Calculated properties

[HSE06-D3//r²SCAN+rVV10] WCl5 on dehydrated amorphous SiO2 with strained, exposed Si and 1.4 free OH/nm², coverage 0.69 per nm², reacted: its W on 1 O, 1 of its Cl on 1 Si, inserted into a surface bond, and in the surface 1 Si-O bond opened (remark: the same calculation in r2SCAN+rVV10 missed its lab check; one small patch, and a learned potential made the glass; the surface is metastable, as it has a lower form; other products may be lower): reactive adsorption energy E_ads vs. gas-phase adsorbate (more negative = stronger binding) = -2.32 eV
[RPBE-D3//r²SCAN+rVV10] Br2 adsorbed on Si(111)-(1×1)-H with monolayer H termination of the top Si atoms, coverage 0.87 per nm², reacted: split into 2 × Br (on Si), 1 Br-Br bond opened (remark: not checked against measurements; other products may be lower): reactive adsorption energy E_ads vs. gas-phase adsorbate (more negative = stronger binding) = -1.72 eV